r2SCAN run on tetragonal LaOF (P4/nmm) finished: strongest Raman line = 430 cm-1, strongest Raman line percent of area = 29, strongest Raman line efficiency = 100 ×10⁻⁹ per cm per sr, total Raman efficiency = 360 ×10⁻⁹ per cm per sr, mean electronic permittivity = 3.38
r²SCAN+rVV10 and r²SCAN run on ordered Mg₀.₂Cd₀.₈S (R3m, rhombohedral) finished: strongest Raman line = 61 cm-1, strongest Raman line percent of area = 44, strongest Raman line efficiency = 140 ×10⁻⁹ per cm per sr, total Raman efficiency = 310 ×10⁻⁹ per cm per sr, mean electronic permittivity = 5.08
r2SCAN run on NaBS₂ (R3̄c, rhombohedral) finished: strongest Raman line = 322 cm-1, strongest Raman line percent of area = 23, strongest Raman line efficiency = 320 ×10⁻⁹ per cm per sr, total Raman efficiency = 1400 ×10⁻⁹ per cm per sr, mean electronic permittivity = 3.86
r2SCAN run on full-Heusler Co₂FeGa finished: strongest Raman line = 249 cm-1
r2SCAN run on L21 Co₂MnGe finished: strongest Raman line = 250 cm-1
r2SCAN run on BeSeO₃·H₂O (P2₁2₁2₁, orthorhombic) finished: strongest Raman line = 876 cm-1, strongest Raman line percent of area = 19, strongest Raman line efficiency = 110 ×10⁻⁹ per cm per sr, total Raman efficiency = 590 ×10⁻⁹ per cm per sr, mean electronic permittivity = 2.80
r2SCAN run on PdGe₂ (Fm3̄m, cubic) finished: strongest Raman line = 155 cm-1
r2SCAN run on RbY(SeO₃)Cl₂ (P1̄, triclinic) finished: strongest Raman line = 862 cm-1, strongest Raman line percent of area = 34, strongest Raman line efficiency = 110 ×10⁻⁹ per cm per sr, total Raman efficiency = 320 ×10⁻⁹ per cm per sr, mean electronic permittivity = 2.65
r2SCAN run on double perovskite Ba₂ScSbO₆ finished: strongest Raman line = 512 cm-1, strongest Raman line percent of area = 62, strongest Raman line efficiency = 140 ×10⁻⁹ per cm per sr, total Raman efficiency = 230 ×10⁻⁹ per cm per sr, mean electronic permittivity = 4.20
r2SCAN run on Cu₃NbTeSe₃ (R3m, rhombohedral) finished: strongest Raman line = 222 cm-1, strongest Raman line percent of area = 51, strongest Raman line efficiency = 4300 ×10⁻⁹ per cm per sr, total Raman efficiency = 8500 ×10⁻⁹ per cm per sr, mean electronic permittivity = 7.45
r2SCAN run on AsP₂O₇ (P1, triclinic) finished: strongest Raman line = 1305 cm-1, strongest Raman line percent of area = 11, strongest Raman line efficiency = 120 ×10⁻⁹ per cm per sr, total Raman efficiency = 1100 ×10⁻⁹ per cm per sr, mean electronic permittivity = 2.99
r²SCAN+rVV10 and r²SCAN run on C₂₄H₂₀BRb (I4̄2m, tetragonal) finished: strongest Raman line = 117 cm-1, strongest Raman line percent of area = 12, strongest Raman line efficiency = 130 ×10⁻⁹ per cm per sr, total Raman efficiency = 1100 ×10⁻⁹ per cm per sr, mean electronic permittivity = 2.73
r2SCAN run on La3CdAlS7 (P63) finished: strongest Raman line = 272 cm-1, strongest Raman line percent of area = 9, strongest Raman line efficiency = 130 ×10⁻⁹ per cm per sr, total Raman efficiency = 1600 ×10⁻⁹ per cm per sr, mean electronic permittivity = 6.35
r²SCAN+rVV10 and r²SCAN run on GaAlSe₃ (Cmc2₁, orthorhombic) finished: strongest Raman line = 192 cm-1, strongest Raman line percent of area = 32, strongest Raman line efficiency = 1800 ×10⁻⁹ per cm per sr, total Raman efficiency = 5700 ×10⁻⁹ per cm per sr, mean electronic permittivity = 6.80
r2SCAN run on cubic La₂O₃ (Ia3̄, cubic) finished: strongest Raman line = 299 cm-1, strongest Raman line percent of area = 51, strongest Raman line efficiency = 300 ×10⁻⁹ per cm per sr, total Raman efficiency = 600 ×10⁻⁹ per cm per sr, mean electronic permittivity = 3.99; vs experimental value: La2O3 (P-3m1): electronic permittivity 4 (refractive index squared)
r2SCAN run on Mg₂ScNbO₆ (R3, rhombohedral) finished: strongest Raman line = 241 cm-1, strongest Raman line percent of area = 19, strongest Raman line efficiency = 150 ×10⁻⁹ per cm per sr, total Raman efficiency = 810 ×10⁻⁹ per cm per sr, mean electronic permittivity = 4.20